First-principles data

formula  symmetry  theory  remark  net magnetic moment μ [μB per atom]
Ba2Fe3O7  Cmc21  DFT-r2SCAN  -  0.0
Sr3BiMn2Ti2O12  Cc  DFT-r2SCAN  -  0.3
SrZr2NbN5  No. 194  DFT-r2SCAN  -  0.0
SrMn2SiAs  No. 107  DFT-r2SCAN  -  0.0
Hf2ON2  P1  DFT-HSE06  -  0.0
Ag2InSbO6  No. 201  r2SCAN+rVV10  the magnetic order is undecided  0.1
Cd3MnFe4Ga4S16  No. 111  DFT-HSE06  the magnetic order is undecided  0.2
GaGeCO6  No. 2  r2SCAN+rVV10  -  0.0
Cu2Hg2SiSe5  No. 164  r2SCAN+rVV10  -  0.0
Ru2CuSn  Pma2  DFT-r2SCAN  the magnetic order is undecided  0.0
Na2V2(PO4)(SO4)F3  No. 22  r2SCAN+U  -  0.0
Mg4Si  R-3m  DFT-r2SCAN  -  0.0
CuNbCO5  No. 2  r2SCAN+rVV10  the magnetic order is undecided  0.0
tetragonal magnesium fluoride  -  DFT-r2SCAN  -  0.0
CoBe2Si  No. 225  DFT-r2SCAN  -  0.0
Cu2PtRuO5  No. 10  DFT-r2SCAN  the magnetic order is undecided  0.0
Pd3InSi4  No. 11  DFT-r2SCAN  -  0.0
Sc3Fe3Si2B  No. 189  DFT-r2SCAN  -  0.0
RuVO5  No. 14  r2SCAN+rVV10  -  0.0
TlCu2Se2  No. 139  r2SCAN+rVV10  -  0.0
Ge3SiTe5  No. 14  r2SCAN+rVV10  -  0.0
Ba6MgHf3RuOsO18  Pm  DFT-r2SCAN  -  0.0
Zn3O2Se  No. 169  r2SCAN+rVV10  -  0.0
Ge3Sb2Se3  No. 221  r2SCAN+D4  -  0.0